Task: estimate the r²SCAN result for Pd3CaSr2Si6 [C2/m] (remark: doubtful: it relaxed to a cell whose proportions differ from the given one's by over 8%; without LO-TO splitting).
Answer: highest Γ-point phonon frequency 348 cm⁻¹

Q: What does HISS give for Ag2TiInO4 [C2/m] (on the lattice of Ag2CrInO4)?
A: The largest local spin magnetic moment μ_spin is 0.778 Bohr magnetons.

Q: What does r²SCAN give for PbCo2Ge2 [P-3m1]?
A: The atomic volume is 16.1 A^3/atom.

Task: estimate the PET-OMat-S (machine-learned potential) result for TaRuP [F-43m].
Answer: speed of sound (longitudinal, polycrystalline) 5.083 km s⁻¹, shear sound speed (polycrystalline) 2.295 km s⁻¹ and θ_D^el 300.9 K